Calculated properties

| Crystal | Space group | Theory | Result | experimental value |
|---|---|---|---|---|
| Cs3Sn2I7 | I4/mmm | r2SCAN+rVV10 | mass per unit volume 4.29 g cm⁻³; energy relative to competing phases 27 meV/atom; atomisation energy per atom 2.76 eV atom⁻¹ | - |
| Cd5OS4 | I-4 | r2SCAN+rVV10 | mass per unit volume 5.13 g cm⁻³; energy relative to competing phases 44 meV/atom; atomisation energy per atom 3.03 eV atom⁻¹ | - |
| Sc2ReSi2 | P4/mbm | r2SCAN | mass per unit volume 6.68 g cm⁻³; energy relative to competing phases 6 meV/atom; atomisation energy per atom 5.75 eV atom⁻¹; density of states at the Fermi energy 0.39 per eV per atom | - |
| CsNa2BN2 | I4/mmm | r2SCAN | mass per unit volume 3.63 g cm⁻³; energy relative to competing phases -37 meV/atom; atomisation energy per atom 3.74 eV atom⁻¹ | - |
| Sr3Ga2P4 | C2/c | r2SCAN | mass per unit volume 3.89 g cm⁻³; energy relative to competing phases -13 meV/atom; atomisation energy per atom 3.79 eV atom⁻¹ | density = 3.931 g/cm³ (monoclinic, single crystal, 200 K, X-ray density) |
| CaGa6Te10 | C2 | r2SCAN+rVV10 | mass per unit volume 5.32 g cm⁻³; energy relative to competing phases -2 meV/atom; atomisation energy per atom 3.24 eV atom⁻¹ | - |
| La3SiN | Pnma | r2SCAN+rVV10 | mass per unit volume 6.12 g cm⁻³; energy relative to competing phases 22 meV/atom; atomisation energy per atom 5.45 eV atom⁻¹; density of states at the Fermi energy 0.83 per eV per atom | - |
| Zn3(AsO4)2 (trizinc diarsenate) | P21/c | r2SCAN+rVV10 | mass per unit volume 5.00 g cm⁻³; energy relative to competing phases -8 meV/atom; atomisation energy per atom 4.18 eV atom⁻¹ | Zn3(AsO4)2 (phase not stated): density = 4.913 g/cm³ (288 K) |
| Zr2Mo2C3 | R-3m | r2SCAN | mass per unit volume 7.64 g cm⁻³; energy relative to competing phases 72 meV/atom; atomisation energy per atom 7.05 eV atom⁻¹; density of states at the Fermi energy 0.44 per eV per atom | - |
| lithiowodginite (LiTa3O8) | - | r2SCAN | mass per unit volume 8.18 g cm⁻³; energy relative to competing phases -10 meV/atom; atomisation energy per atom 7.05 eV atom⁻¹ | - |
| BaSr2MgSi2O8 | P-3m1 | r2SCAN | mass per unit volume 4.71 g cm⁻³; energy relative to competing phases -16 meV/atom; atomisation energy per atom 6.08 eV atom⁻¹ | - |
| Sr16Cu8O23 | P-1 | r2SCAN+U | mass per unit volume 5.43 g cm⁻³; energy relative to competing phases 13 meV/atom | - |
| Hf2CdC | Cmcm | r2SCAN | mass per unit volume 11.72 g cm⁻³; atomisation energy per atom 6.00 eV atom⁻¹; density of states at the Fermi energy 0.312 per eV per atom | - |
| Ag2SiO3 (silver metasilicate) | Cmc21 | r2SCAN | mass per unit volume 6.01 g cm⁻³; energy relative to competing phases 43 meV/atom; atomisation energy per atom 4.70 eV atom⁻¹ | Ag2SiO3 (orthorhombic, P212121): density = 6070 kg/m³ |
| RbAu4Bi4 | P42/nmc | r2SCAN+rVV10 | mass per unit volume 11.25 g cm⁻³; energy relative to competing phases 16 meV/atom; atomisation energy per atom 3.00 eV atom⁻¹; density of states at the Fermi energy 0.27 per eV per atom | - |
| beta-VTeO4 | P21/c | r2SCAN+U | mass per unit volume 4.95 g cm⁻³; energy relative to competing phases 10 meV/atom | - |
| Y2NiB10 | Pbam | r2SCAN | mass per unit volume 4.51 g cm⁻³; energy relative to competing phases -25 meV/atom; atomisation energy per atom 6.31 eV atom⁻¹; density of states at the Fermi energy 0.16 per eV per atom | - |
| PtInGe | P4/nmm | r2SCAN+rVV10 | mass per unit volume 10.74 g cm⁻³; energy relative to competing phases 23 meV/atom; atomisation energy per atom 4.70 eV atom⁻¹; density of states at the Fermi energy 0.32 per eV per atom | - |
| Li2ZnCl4 (lithium zinc chloride) | Pnma | r2SCAN | mass per unit volume 2.57 g cm⁻³; energy relative to competing phases -3 meV/atom; atomisation energy per atom 3.17 eV atom⁻¹ | - |
| Li2Ni2N | P4/mmm | r2SCAN | mass per unit volume 4.54 g cm⁻³; energy relative to competing phases 55 meV/atom; atomisation energy per atom 3.72 eV atom⁻¹; density of states at the Fermi energy 0.39 per eV per atom | - |
| RbInO2 | R-3m | r2SCAN | mass per unit volume 6.22 g cm⁻³; energy relative to competing phases -53 meV/atom; atomisation energy per atom 3.94 eV atom⁻¹ | - |
| Zr4GeC3 | P63/mmc | r2SCAN | mass per unit volume 6.62 g cm⁻³; energy relative to competing phases -3 meV/atom; atomisation energy per atom 7.16 eV atom⁻¹; density of states at the Fermi energy 0.24 per eV per atom | - |
| Cu2SnTe2Se | Imm2 | r2SCAN+rVV10 | mass per unit volume 6.07 g cm⁻³; energy relative to competing phases 27 meV/atom; atomisation energy per atom 3.44 eV atom⁻¹; density of states at the Fermi energy 0.15 per eV per atom | - |
| La9In3C2 | P4/mmm | r2SCAN | mass per unit volume 6.35 g cm⁻³; energy relative to competing phases 32 meV/atom; atomisation energy per atom 4.58 eV atom⁻¹; density of states at the Fermi energy 0.69 per eV per atom | - |